| Formula | Space group | Method | Remark | net spin moment [μB per atom] |
|---|---|---|---|---|
| PrIr2Zn4 | P42/mnm | r²SCAN+rVV10 | 4f moments left out | 0.0 |
| CaPd3Si2 | C2/m | r²SCAN | - | 0.0 |
| Zr5Sb3Se | #193 | GGA-PBEsol | - | 0.0 |
| Ti5Ir | #65 | GGA-PBEsol | - | 0.0 |
| Ga36Se35S | #156 | HSE06+D3 | - | 0.0 |
| half-Heusler TiNiSn | F-43m | HSE | - | 0.0 |
| Sm3Co2Ge3 | #63 | r²SCAN | 4f moments left out | 0.0 |
| V3CP | #63 | r²SCAN | - | 0.0 |
| Pr7UN8 | Fm-3m | r²SCAN+rVV10 | 4f moments left out | 0.1 |
| RaCa6O(PO4)4 | R-3m | r²SCAN | - | 0.0 |
| Ti3AlN | #63 | DFT-LDA | - | 0.0 |
| Ti5TaC3 | #12 | r²SCAN | - | 0.0 |
| HfV2Al4 | I4/mmm | r²SCAN | - | 0.0 |
| TmAgTe2 | P-421m | r²SCAN | 4f moments left out | 0.0 |
| KNaMg3O4 | P-1 | r²SCAN | - | 0.0 |
| Sr8Y3Cu8Nb4SiO32 | #1 | r²SCAN | - | 0.0 |
| In17Al18SnP36 | #6 | r²SCANh | - | 0.0 |
| Ti2Ni3Cu3 | #25 | r²SCAN | - | 0.0 |
| Ba2SnTe5 | #62 | r²SCAN+rVV10 | - | 0.0 |
| Ti5GaSb2 | #140 | r²SCAN | - | 0.0 |
| BaZr5O11 | #14 | r²SCAN | - | 0.0 |
| La2Rh2Zn | #15 | r²SCAN | - | 0.0 |
| Dy2FeC4 | #72 | r²SCAN | 4f moments left out | 0.0 |
| HoAgTe2 | #113 | HSE | 4f moments left out | 0.0 |